Computed values

[r2SCAN+rVV10] ordered Hg₀.₂₅Zn₃.₇₅Ga₀.₅Al₀.₅S₄Cl₃ (P2, no. 3): shear modulus = 19 GPa, Young's modulus = 47 GPa